Simulation summary

1. Cd2SnSe3S in Cm, +2.4% uniaxial strain along [001]: HSE06 longest Cd–neighbour distance in the first coordination sphere 2.674 Å, mean ε_trans -0.700 %
2. H2CdF4 in C2/m, external pressure of 7.5 GPa: PBEsol longest Cd–neighbour distance in the first coordination sphere 2.299 Å, relative change in volume ΔV/V0 -13.23 %
3. Zn6HgCdTe8 in Cm, -1.5% uniaxial deformation along [010]: r2SCAN longest Cd–neighbour distance in the first coordination sphere 2.816 Å, mean ε_trans 0.422 %
4. Pb3CdSeTe3 in Cm, at 4 GPa: HSE06 longest Cd–neighbour distance in the first coordination sphere 3.135 Å, relative change in volume ΔV/V0 -8.656 %
5. Cd4KRbCs2P4 in C2/m, +1% biaxial strain parallel to (010): r2SCAN longest Cd–neighbour distance in the first coordination sphere 2.576 Å, strain perpendicular to the (010) plane -0.465 %
6. Ga2Zn3CdAg2S8 in P1: r2SCAN longest Cd–neighbour distance in the first coordination sphere 2.541 Å
7. Cd2Hg2S3Se in Pm, -0.75% biaxial strain in the (010) plane: HSE06 longest Cd–neighbour distance in the first coordination sphere 2.645 Å, strain perpendicular to the (010) plane 0.734 %
8. CdMgSe2 in Amm2: HSE06 longest Cd–neighbour distance in the first coordination sphere 2.781 Å
9. Al2CdZnCu4Te8 in Amm2, -1% biaxial strain parallel to (001): r2SCAN longest Cd–neighbour distance in the first coordination sphere 2.787 Å, strain perpendicular to the (001) plane 1.314 %
10. CdPb4Te5 in C2/m, external pressure of 3 GPa: HSE06 longest Cd–neighbour distance in the first coordination sphere 3.058 Å, relative change in volume ΔV/V0 -5.840 %
11. C2H18CdN2O12S2 in P-1, external pressure of 1.5 GPa: rVV10 longest Cd–neighbour distance in the first coordination sphere 2.314 Å, relative change in volume ΔV/V0 -3.874 %
12. CdZnMg4O6 in C2, +1% uniaxial deformation along [010]: HSE06 longest Cd–neighbour distance in the first coordination sphere 2.290 Å, mean ε_trans -0.243 %
13. Cd5SSeTe3 in Cm, +1.5% biaxial strain parallel to (001): HSE06 longest Cd–neighbour distance in the first coordination sphere 2.859 Å, strain perpendicular to the (001) plane -1.968 %
14. ZnCdTe2 in Pna21: r2SCAN longest Cd–neighbour distance in the first coordination sphere 2.844 Å
15. GaCdAgTe2Se in Cc, -1.5% biaxial strain parallel to (100): HSE06 longest Cd–neighbour distance in the first coordination sphere 2.858 Å, strain perpendicular to the (100) plane 1.222 %
16. Cd3MgO4 in Pmmm, +3% biaxial strain parallel to (001): HSE06 longest Cd–neighbour distance in the first coordination sphere 2.419 Å, strain perpendicular to the (001) plane -2.427 %
17. Cd2Ag3CuGe2S2Te6 in P1, external pressure of 4 GPa: HSE06 longest Cd–neighbour distance in the first coordination sphere 2.810 Å, relative change in volume ΔV/V0 -7.463 %
18. Cd3Hg2Se4Te in Imm2, -2% biaxial strain parallel to (100): r2SCAN longest Cd–neighbour distance in the first coordination sphere 2.795 Å, strain perpendicular to the (100) plane 2.086 %
19. Au2CdGeS4 in Pmn21: r2SCAN longest Cd–neighbour distance in the first coordination sphere 2.977 Å
20. C10H10Cl2CdN6O2 in P-1, at 2 GPa: r2SCAN+D3(BJ) longest Cd–neighbour distance in the first coordination sphere 2.580 Å, relative change in volume ΔV/V0 -7.949 %
21. Cd2ZnCo2La4 in Pm, -1.5% biaxial strain parallel to (001): r2SCAN longest Cd–neighbour distance in the first coordination sphere 3.457 Å, strain perpendicular to the (001) plane 1.769 %